Computed values

r2SCAN+rVV10 gives an isolated slab with 5 metal-atom layers built from bulk non-polar Pbcn Hf0.5Zr0.5O2 in the (111) orientation (Miller indices referred to a 4.9 × 5.7 × 5.2 Å cell, alternating Hf and Zr planes, clean surface) (remark: not checked against measurements; it may have no barrier to the lower form; only metastable) an average bond length of 2-fold coordinated O at the surface with the lower vacuum level of 1.99 Å, an average QTAIM atomic charge of O coordinated to 2 cations at the surface with the lower vacuum level of -1.27 e, an average bond length of 3-fold coordinated O at the surface with the lower vacuum level of 2.13 Å and an average QTAIM atomic charge of O coordinated to 3 cations at the surface with the lower vacuum level of -1.35 e. r2SCAN+rVV10 gives a free-standing (101) film of 8 cation layers cut from polar orthorhombic (Pca21) ZrO2 (polar axis c, with 1 × (O replaced by N on the positive face and H⁺ added on the negative face) per 37 Å² cell) (remark: not checked against measurements) an average bond length d_avg of O coordinated to 2 metal atoms at the surface with negative polarization charge of 1.98 Å, a ⟨q_Bader⟩ of O bound to 2 cations at the P− face of -1.25 e, an average bond length d_avg of O coordinated to 3 metal atoms at the surface with negative polarization charge of 2.16 Å, a ⟨q_Bader⟩ of O bound to 3 cations at the P− face of -1.32 e, a mean metal–OH distance for OH bonded to 2 metal atoms at the negative polar face of 2.25 Å and a mean Bader charge of μ_2-OH on the face at the negative end of the polarization of -0.72 e.